Calculated properties

MgZn4S3Se2 [I-4m2, No. 119]
functional: HSE
theoretical VBM–CBM gap: 3.07 eV

TiCuSn4 [P4/mcc], (101) surface, 8.4 Å film
functional: HSE
theoretical VBM–CBM gap: 0.00 eV

Sr3Al2Ge2, thin film exposing the (010) face, roughly 7 Å in thickness, outermost Al sites occupied by Sn
functional: HSE
theoretical VBM–CBM gap: 0.00 eV

ScCuGe [P-62m, No. 189], (10-10) facet, 16.7 Å slab
functional: HISS
theoretical VBM–CBM gap: 0.00 eV

Zn5S2Te3 [I-4m2, No. 119], (100) facet, 4.1 Å slab
functional: HSE
theoretical VBM–CBM gap: 2.58 eV

anticotunnite magnesium silicide, (001) facet, 4.0 Å slab
functional: HSE
theoretical VBM–CBM gap: 0.31 eV
observed: bulk Mg2Si (antifluorite, Fm-3m): band gap 0.77 eV (0 K, indirect)

SrAs [P-6m2, No. 187]
functional: r2SCAN+SOC
remark: doubtful: the gap is so narrow that the bands may be crossed or inverted
theoretical VBM–CBM gap: 0.13 eV

Sr4Ir2CdIn3 [Cm, No. 8]
functional: r2SCAN+SOC
theoretical VBM–CBM gap: 0.00 eV